Calculated properties

We ran HSE06 on the fluorine–oxygen complex (F<sub>i</sub>–O<sub>i</sub>) in diamond cubic elemental silicon (Fd-3m) (total magnetization (μB): 0 for q = +1, 1 for q = 0) (remark: one charge is never the lowest (negative U); such energies were too low in their lab check) and found that its vertical photoionization energy (electron release from charge 0) is 0.62 eV and its vertical emission energy if radiative (hole capture at charge 0) is 0.52 eV.
When the band of the symmetric B-H stretch of BH2 bonded to Si (one mode per cell) at the reacting site after the step BH3(g) → BH2* + H* (at the two atoms of one dimer (bare Si and bare Si)) on bare Si<sub>0.5</sub>Ge<sub>0.5</sub>(001)-2×1 (computational cell 2.5 nm² in area) is calculated with r2SCAN+rVV10 (remark: not checked against measurements; the product may have lower forms), the infrared intensity (per cell, field normal to the surface) is 27 km/mol.
When an O atom (in C2H6GaO3; bonded to O and Ga; accepting an H bond from O) of the adsorbed product of the step O-GaMe2* + O3 → O-GaMe(OOOMe)* (earlier: GaMe3 binds at O-H and loses Me as CH4) on hydroxylated α-cristobalite SiO<sub>2</sub>(101) (single silanols, 4.9 OH/nm²) (adsorbate coverage of 0.61 per nm²) is calculated with PBEsol ΔSCF on r2SCAN+rVV10 geometries (remark: not checked against measurements; the product may have lower forms), the core-level O 1s binding-energy shift (relative to O bonded to O in gaseous O3) is -3.94 eV.
We ran r2SCAN on Al substituting for Ti at the unstable stacking fault for 1/3[-12-10] slip on (10-10) in titanium (Ti) (P6<sub>3</sub>/mmc) (remark: not checked against measurements; this method probably overstates the magnetism) and found that its segregation energy (on the site nearest the fault plane, negative if bound) is 0.189 eV and its segregation energy (on the lowest site near the fault, negative if bound) is -0.062 eV.
We ran RPBE//r2SCAN+rVV10 on the reaction Hf(NH2)2* + Cl* + NH3(g) → Hf(NH2)3* + HCl(g) at a top Hf atom (originally bonded to 4 O and 3 Cl) on Cl-terminated (-111) surface of monoclinic HfO<sub>2</sub> with 9.2 Cl atoms per nm² (periodic surface cell, 1.31 nm² in area) (remark: not checked against measurements; includes the strain of a crowded layer; may include a rearrangement of the surface) and found that its reaction energy of the ligand's uptake is 0.61 eV.
When the dissociation of adsorbed H<sub>2</sub> into 2 H adatoms on Ru(0001) with PF<sub>3</sub> preadsorbed at 2.9 nm⁻² (slab area 1.02 × 10⁻¹⁴ cm² per cell) is calculated with harmonic transition-state theory on rev-vdW-DF2 (remark: this method missed its lab check on clean surfaces' barriers), the log10 of the backward rate constant in s⁻¹ (300 °C, per site at unit coverages) is 8.1 and the log10 of the reaction probability per collision from the gas (300 °C, if the layer doesn't block it) is 0.0.
We ran HISS on Ge on P's site in zinc-blende InP (F-43m) (net spin 1 μB at charge 0 and 0 μB at charge -1) (remark: from an extrapolated curve; such values missed their lab check) and found that its relaxation energy (charge 0, from the geometry of charge -1) is 0.21 eV and its Huang Rhys factor (charge 0, from the geometry of charge -1) is 13.
When an O atom (bonded to 3 Ga; 3.68 Å from the defect) at interstitial H (charge -1; as a hydroxyl; nearest metals Zn at 2.5 Å, Ga at 2.5 Å, Ga at 2.5 Å, Ga at 2.6 Å and Ga at 2.8 Å) in amorphous gallium-zinc oxide (5:1 Ga:Zn) is calculated with LAK on r2SCAN geometries (remark: such values missed their lab check; a learned potential made the glass; metals trap two of the electrons; includes a lasting rearrangement of the glass), the quadrupole coupling C_Q of ¹⁷O is 5.33 MHz.